Computed values

LAK on r2SCAN geometries predicts that an O atom (neighbours Zn at 1.95 Å (which has 4 O), Zn at 1.95 Å (4 O), In at 2.08 Å (6 O), In at 2.53 Å (5 O); 2.95 Å from the defect) at an O vacancy holding one H (charge -1; as H on metal; the missing O was bonded to 1 In and 2 Zn; nearest metals Zn at 1.7 Å, Zn at 1.9 Å, In at 2.1 Å, Zn at 3.3 Å and Zn at 3.5 Å) in amorphous ternary oxide containing indium and zinc in a mole ratio of 1 to 1 (remark: such values missed their lab check; a learned potential made the glass; it may ionize in a larger cell; metals trap two of the electrons, and in HSE06 such forms are almost never as stable as charge +1) has an electric quadrupole coupling constant C_Q of the O-17 nucleus of 2.41 MHz and a quadrupolar asymmetry parameter ηQ of 0.51. DFT (PBEsol) gives antimony cluster (n = 6) on a bare ZrN(100) substrate (lowest-energy geometry found, no chemical reaction with the support) (remark: the same calculation in r2SCAN+rVV10 missed its lab check; the flat form isn't level) an Eb/n relative to isolated adatoms (positive = attractive) of -0.12 eV, an energy cost of splitting off one atom as an isolated adatom of -0.20 eV, a binding energy per atom relative to free atoms (positive = bound) of 3.39 eV, a dissociation energy into adsorbed 4-atom and 2-atom clusters of 0.34 eV and a dissociation energy into adsorbed 3-atom and 3-atom clusters of 0.50 eV. DFT (PBEsol) gives N diffusion along the coincidence interface of Ir(111) with N-terminated wurtzite AlN(000-1) (matched at 4:3 surface cells, rotated by 30°, AlN strained by 1% and 1%) (remark: the same calculation in r2SCAN missed its lab check; an idealized interface) an Arrhenius activation energy for diffusion along [-101], including any point-defect formation term of 0.79 eV, an Arrhenius activation energy for diffusion along [1-21], including any point-defect formation term of 0.79 eV, an activation energy difference relative to bulk diffusion, along the easiest direction of -1.31 eV and a lowest grain-boundary diffusion activation energy relative to bulk, including the segregation energy of -3.21 eV. r2SCAN meta-GGA predicts that a substitutional S dopant next to a H interstitial in C in Fd-3m, No. 227 (net charge -1 e) (remark: such values missed their lab check; one k-point can split like atoms by about 0.3 eV) has an initial-state C 1s core-level shift (CLS) in binding energy vs. pristine bulk, mean over 2 atoms 1.7 Å from the defect centre of -1.71 eV, an initial-state C 1s core-level shift ΔEB with respect to the perfect crystal for the atom at 1.8 Å from the defect centre of -1.62 eV, an initial-state C 1s core-level shift (CLS) in binding energy vs. pristine bulk, mean over 2 atoms 2.0 Å from the defect centre of -0.69 eV, an initial-state C 1s core-level shift ΔEB with respect to the perfect crystal for the atom at 2.1 Å from the defect centre of -0.63 eV, an initial-state C 1s core-level shift ΔEB with respect to the perfect crystal for the atom at 2.2 Å from the defect centre of -0.65 eV and a carbon 1s initial-state core-level shift (CLS) in binding energy with respect to the pristine crystal, for the one atom with the lower value among 2 inequivalent types 2.4 Å from the center of the defect of -1.24 eV. optB86b-vdW predicts that a MoSe₂ multilayer of 5 layers stacked AbA/CaC/BcB/CaC/AbA from the bottom up (anion positions in capital letters, lowest atomic plane first) (remark: not checked against measurements) has a theoretical energy band gap of 0.9 eV. DD-PBE0 on HSE06 geometries predicts that N on the O site next to an In-site vacancy in GaInO₄Zn in P2/m, No. 10 (Ga and Zn ordered in rows, charge -1, spin 1/2, on the In site with 6 O at a mean 2.19 Å and the O site with 1 Ga and 3 In at a mean 2.15 Å, about C1 symmetry, nucleus: Ga with 4 O at 1.83 to 2.09 Å and 1 N at 2.00 Å, 2.0 Å from the atom with the most spin) (remark: this charge is never the stable one; the isotropic part lacks core polarization) has an isotropic hf interaction constant a of ⁶⁹Ga of -75.5 MHz and a ⁶⁹Ga anisotropic hyperfine parameter b (A∥ = a + 2b) of 2.44 MHz. LAK on r2SCAN geometries predicts that an In atom (bonded to 6 O at 2.11 to 2.25 Å) in amorphous In-Ga oxide (In:Ga = 2:1) (defect-free, quenched sample 5) (remark: such values missed their lab check, which had only other elements; a learned potential made the glass) has a ¹¹⁵In quadrupole coupling C_Q (eQV_zz/h) of 186 MHz. r2SCAN+rVV10 predicts that one CH4 molecule in amorphous TiSi2O6 (at one cell's bottleneck, in a ring of 1 Ti, 7 Si and 8 O atoms, centred 1.74 Å from the nearest atom of the undisturbed glass, closest contact H to O 2.19 Å, at the transition state) (remark: a learned potential made the glass) has a 13th largest harmonic wavenumber of the guest species with the host immobilized of 330 cm^-1 and a 14th largest harmonic wavenumber of the guest species with the host immobilized of 240 cm^-1. PBEsol on r2SCAN geometries gives vacancy-assisted Os migration in CTa in Fm-3m, No. 225 (replacing carbon, with a carbon-site vacancy as its partner) (remark: not checked against measurements) a solute–vacancy binding enthalpy at 0 K (positive when the pair is bound) of 0.12 eV. HSE06 ΔSCF on r2SCAN+rVV10 geometries gives a C atom (in C2H5Zn; bonded to 3 H and C) of the adsorbed product of the step O-H* + ZnEt2 → O-ZnEt* + C2H6 on chlorinated α-Al₂O₃(0001) slab with a terminal Cl density of 5.1 nm⁻² and a bridging OH density of 5.1 nm⁻² (adsorbed at an areal density of 0.73/nm²) (remark: not checked against measurements; the product may have lower forms) a core-level C 1s binding-energy shift relative to C bonded to 3 H and C in gaseous ZnEt2 of -0.45 eV. LAK + Landauer transport gives W substituting for Sc at the Σ5 (310)[001] symmetric tilt grain boundary in L12 Al3Sc (0.95 solute atoms per nm²) (remark: the same calculation in r2SCAN missed its lab check on pure metals' clean boundaries; may not be converged) an impurity-induced excess boundary resistance (resistance × area) of 0.1 fΩ m², an area-normalized resistance of 1.91 fΩ m², an average probability of electron reflection of 52.4 % and a Landauer–Büttiker conductance per unit area of 0.2750 ×10¹⁵ S/m². r2SCAN meta-GGA gives interstitial Zr in amorphous Ta₄N (seeded in the largest open-volume sites and relaxed, site-averaged) (remark: a learned potential made the glass) a net Bader charge on Zr in the relaxed resting position of 1.05 e, a Zr Bader volume at the local minimum of 14.3 Å³, an atomic magnetic moment of Zr at a local energy minimum of 0 μ_B and a first-neighbour distance of the Zr atom at its local energy minimum of 2.33 Å. r2SCAN with semicore states gives a Zn atom (bonded to 4 O at 1.94 to 2.14 Å) (the higher in coupling of 2 such) in amorphous ternary oxide containing gallium and zinc in a mole ratio of 1 to 1 (undefected host, quenched structure no. 4) (remark: such values missed their lab check; a learned potential made the glass) a ⁶⁷Zn NQCC (C_Q) of 19.9 MHz. HSE06 hybrid DFT predicts that a Co interstitial in AlInP₂ in P-4m2, No. 115 has a nearest-neighbour Co–P distance, charge state +2 of 2.37 Å, a nearest-neighbour Co–P distance, charge state +1 of 2.33 Å and a nearest-neighbour Co–P distance, charge state 0 of 2.28 Å. HSE06 hybrid DFT gives Al on the Si site next to Ge on the Si site in 4H-CSi in P6₃mc, No. 186 (4H polytype, charge 0, spin 1/2, on the hexagonal site of Si and the hexagonal site of Si, about C1 symmetry, nucleus: Si with 4 C at 1.87 to 1.90 Å, 1.87 Å from the atom with the most spin) (remark: probably depends on the cell's size) a local spin population from Voronoi analysis of 0.008 electrons, a s-orbital spin population in the atom's PAW sphere of -0.002 electrons, a PAW-sphere p spin population of the atom of 0.005 electrons and a d-orbital spin population in the atom's PAW sphere of 0.008 electrons. transition-state theory on r2SCAN+rVV10 gives a single Mn adatom at an A step (with a square microfacet) of Ag(111) (remark: this method missed its lab check on barriers; the adatom is metastable, as it's lower once it enters or rearranges the surface; the prefactor is assumed, and may be tenfold off) a frequency per pathway of exchange descent at the step edge at 25 °C of 3.1e+08 s⁻¹, a frequency per pathway of exchange descent at the step edge at 100 °C of 1.7e+09 s⁻¹, a frequency per pathway of exchange descent at the step edge at 250 °C of 1.2e+10 s⁻¹ and a frequency per pathway of exchange descent at the step edge at 400 °C of 3.7e+10 s⁻¹. optB88-vdW//rev-vdW-DF2 gives HCHO* decomposition to HCO* and H* on the (111) face of rhodium carrying 1.9 acetylacetonate groups per square nanometer (1.57 nm² cell, acac: acetylacetonate) (remark: the same calculation in rev-vdW-DF2 missed its lab check on clean surfaces' barriers; the clean surface's cell may differ in width) a change in transition-state energy from the clean surface, with both energies relative to the gas of -0.03 eV. r2SCAN on r2SCAN+rVV10 geometries predicts that the reaction Si-CH3 + CH3OH → Si-OCH3 + CH4 of one molecule with one Si-CH3 bond in organosilicate glass (SiCOH) with one methyl group to three Si (modelled as Si30C10O55H30) (lowest found in a search over such bonds) (remark: the same calculation in r2SCAN+rVV10 missed its lab check on reaction energies; the glass is a bond-switching model) has a final-state energy relative to the free reactant molecule and pristine glass (by-product in the gas phase, negative if exoergic) of -1.34 eV. HSE06 + one-dimensional multiphonon theory gives a F self-interstitial in CaF₂ in Fm-3m, No. 225 (total magnetic moment 0 μB for q = +1 and 1 μB for q = 0) (remark: the spin is unsure; may be a broken-symmetry spin state; one vibration describes it poorly; such values missed their lab check badly, and real capture can be far faster) a direct MPE hole capture cross section at 300 K (initial charge 0) of 1.8e-18 cm², a direct MPE hole capture cross section at 150 K (initial charge 0) of 1.8e-21 cm², a direct MPE hole capture cross section at 450 K (initial charge 0) of 1.9e-17 cm², a nonradiative hole capture coefficient at 300 K, direct multiphonon emission, for a centre initially in charge state 0 of 1.1e-11 cm³/s and an apparent activation energy Eσ for hole capture at charge 0, from the cross-section near 300 K of 0.18 eV. harmonic transition-state theory on optB88-vdW//rev-vdW-DF2 gives the reaction Mo(CH2CHCH2)Cp(CO)2* → Mo(CH2CHCH2)Cp(CO)* + CO* on Mo(110) precovered with 9.1 NH per nm² (cell cross-section 1.75 nm^2) (remark: the same calculation in rev-vdW-DF2 missed its lab check on clean surfaces' barriers; the layer has a lower arrangement that the search missed; may be too fast, as any rise to the separated fragments isn't counted) a log10 of the forward rate coefficient in s⁻¹ at 200 °C of 2.0, a log10 of the forward rate coefficient in s⁻¹ at 300 °C of 4.0, a log10 of the forward rate coefficient in s⁻¹ at 400 °C of 5.5 and a base-10 logarithm of the reaction probability per incident gas molecule at 300 °C, if not blocked by the layer of 0.0. HISS predicts that the Si_C substitutional defect near the nitrided SiO₂/4H-SiC(11-20) interface (4-fold Si-coordinated site in 4H-SiC, 5.3 Å away from interface 2) (remark: one site in one model; shallow levels aren't counted) has a stable charge state at the VBM of 4H-SiC of 1 e and a stable charge state for EF at the 4H-SiC conduction band minimum of 0.00 e. HSE06 hybrid DFT predicts that an O vacancy with added 2 F near the interface of amorphous HfO2 on amorphous SiO2 (5.5 Å into the amorphous HfO2 from interface 1) (remark: one site in one model; a lower structure may be missing; not checked against measurements) has a binding energy of 2 F relative to free atoms (positive = bound), with the Fermi level at the valence band maximum of amorphous HfO₂ of 4.06 eV and a binding energy of 2 F relative to free atoms (positive = bound), with the Fermi level at midgap of amorphous HfO₂ of 9.61 eV. ωB97M-V/SMD//B3LYP-D4 with 12 explicit outer waters and a learned potential's vibrations predicts that the aqueous conversion of [Bi(C5H7O2)(OH)(H2O)2]⁺ (square pyramidal, singlet, ligand bound by 2 carbonyl O) to [Bi(C5H7O2)(OH)(H2O)3]⁺ (pentagonal pyramidal, singlet, ligand bound by 2 carbonyl O) (balanced by liquid water; ligand, in any protonation state: acetylacetonate) (remark: not checked against measurements; unsure by about 10 kJ/mol) has a standard Gibbs free energy change at 25 °C of 15.0 kJ mol⁻¹. r2SCAN meta-GGA gives ZnTe (F-43m) with Al on 6.25% of the Zn sites (1.1×10²¹ cm⁻³) (periodic array of neutral dopants, at the undoped r2SCAN+rVV10 lattice, no spin-orbit coupling) (remark: the same calculation in HSE06 missed its lab check) a Burstein–Moss shift of the undoped host at the same electron concentration in the rigid-band approximation of 0.777 eV, a rigid-band electron optical effective mass of the undoped host at equal carrier density of 0.283 m₀ and an unscreened plasma energy of the undoped host in the rigid-band approximation at the same electron concentration of 2.33 eV. r2SCAN with semicore states predicts that a Zn atom (bonded to 5 O at 2.00 to 2.21 Å) in amorphous ternary oxide containing gallium and zinc in a mole ratio of 1 to 5 (undefected host, quenched structure no. 3) (remark: such values missed their lab check; a learned potential made the glass) has a ⁶⁷Zn NQCC (C_Q) of 16.6 MHz. r2SCAN meta-GGA predicts that As on N's site next to B on Ga's site in wurtzite GaN in P63mc (charge +1, Cs symmetry, local vibrational mode: the 3rd highest of 7, mostly of atoms other than the defect's B, in a phonon gap) (remark: its lab check passed, but had no case like this) has a vibrational frequency in the harmonic approximation of 511 cm^-1 and a ν̃_harm (¹⁴N → ¹⁵N at an N 1.57 Å from the defect B) of 501 cm^-1. HISS predicts that interstitial O near SiO₂ on polar GaN faces (0.2 Å into the GaN from interface 1, the Ga face, (0001), of GaN against SiO2, bonded to 2 Ga + 1 N at charge +2, bonded to 3 Ga at charge -2) (remark: one site in one model; a metastable level in HSE06; the same calculation in HSE06 missed its lab check) has a 0/-1 trap level above the GaN valence band edge of 3.04 eV and a -1/-2 trap level above the GaN valence band edge of 2.53 eV. rev-vdW-DF2//r2SCAN+rVV10 predicts that the reaction O-H* + SiH2(NHtBu)2 → O-SiH2(NHtBu)* + tBuNH2 (first ligand exchange) on (-111) surface of monoclinic HfO₂, hydroxylated with 2.3 terminal and 2.3 bridging OH per nm² (slab area 1.31 nm² per cell) (remark: r2SCAN+rVV10 missed its lab check on barriers; a more strongly bound state lies off this path; the gas binds more strongly elsewhere, from where a barrier would be higher; the saddle may be that of another motion) has an Ea (largest rise from a local minimum to a saddle point) of 0.37 eV. ωB97X-D3(BJ) gives the reactant complex of the gas-phase abstraction SiH(N(CH3)2)3 + OH → SiH(N(CH2)(CH3))(N(CH3)2)2 + H2O (multiplicity: doublet) a ΔS(298 K, 1 bar) relative to separated reactants of -131.7 J/(mol K), a r_N–O (extra reactant–reactant bond) of 2.21 Å, a Mayer bond index of the additional N–O bond joining the two reactants of 0.31, a total Hirshfeld charge of the reactant 1 fragment of 0.16 e and a net spin population on the first reactant fragment of 0.31. transition-state theory on HSE06-D3(BJ)//r2SCAN+rVV10 with a CCSD(T) cluster correction predicts that the etch step (*Si)3SiBr + H2O(g) → (*Si)3Si(OH) + HBr(g) (H2O replacing Br) on (111)-oriented silicon in which every top surface atom carries one Br atom (supercell cross-section 1.15 nm²) (remark: r2SCAN+rVV10 missed its lab check on barriers; a higher saddle may lie on the way) has a log₁₀[r(1 Torr, 25 °C)/s⁻¹] for reaction from the gas phase (r per free site) of -26.8, a log₁₀[r(1 Torr, 250 °C)/s⁻¹] for reaction from the gas phase (r per free site) of -14.7, a log₁₀[r(1 Torr, 600 °C)/s⁻¹] for reaction from the gas phase (r per free site) of -8.2 and a decadic logarithm of the barrier-crossing rate constant in s⁻¹ from the adsorbed state at 25 °C of -20.5. r2SCAN meta-GGA predicts that an O atom (bonded to 1 In, 1 Ga and 2 Zn; 3.94 Å from the defect) at interstitial H (charge -1; as a hydroxyl; nearest metals In at 2.6 Å, In at 2.7 Å, In at 2.7 Å, In at 2.8 Å and In at 2.9 Å) in amorphous In-Ga-Zn-O (In:Ga:Zn = 2:3:1) (remark: such values missed their lab check; a learned potential made the glass; it may ionize in a larger cell; metals trap two of the electrons, and in HSE06 such forms are almost never as stable as charge +1; includes a lasting rearrangement of the glass) has an electric quadrupole coupling constant C_Q of the O-17 nucleus of 1.87 MHz and a quadrupolar asymmetry parameter ηQ of 0.64. r2SCAN + harmonic transition-state theory predicts that S migration by the interstitial mechanism in Pt in Fm-3m (under 1 bar of S2, as if the solution stayed dilute and no compound formed) (remark: not checked against measurements; run without spin, though r2SCAN would give the crystal moments; the small cell strains the interstitial, raising its energy; the small cell strains the saddle, raising its energy) has a log10 permeability in atoms/(m·s) at 100 °C of -20.9, a log10 permeability in atoms/(m·s) at 400 °C of -3.8 and a log10 permeability in atoms/(m·s) at 800 °C of 4.1.